First-principles data

Compound, Space group, System, Functional, Remark, Result
BN, -, "C substituting for N in a sheet, 1 in 16", DFT-PBEsol, -, lattice constant a 2.517 Å; height between the outermost atoms 0.000 Å; mean distance from the doped site to its 3 nearest neighbours 1.510 Å; change in area per atom 0.982 %
HfZr3O8, I-42m, "F substituting for O (next to 1 Hf and 1 Zr), 1 in 16", DFT-PBE, -, lattice constant a 5.185 Å; lattice constant c 10.40 Å; mean distance from the doped site to its 2 nearest neighbours 2.232 Å; change in volume per atom 0.834 %
AlInPAs, I212121, -, DFT-PBEsol, -, electron effective mass 0.10 electron masses
ordered Si0.5Sn0.25Ge0.25, P-4m2, -, DFT-PBE, -, density 4.136 g/cm³; mean distance to the nearest neighbour 2.497 Å; mean distance from Sn to its 4 nearest neighbours 2.591 Å; mean distance from Ge to its 4 nearest neighbours 2.466 Å
diamond cubic Si, Fd-3m, "neutral H interstitial defect (H_i), 32-atom host supercell, chemical potentials taken from the elemental phases", DFT-PBE, -, formation energy 1.5 eV
Ti3SeS2, Cm, -, DFT (r2SCAN), -, density of states within about 0.4 eV of the Fermi level 0.261 states/eV per atom
ZrSn3Se8, P-3m1, -, PET-MAD-S 1.6+D3(BJ) (machine-learned potential), -, formation energy -0.7 eV per atom
SrPb2MgNb2O9, P-3m1, -, PW91, doubtful: it includes the strain energy of another functional's geometry, formation energy -2.4 eV per atom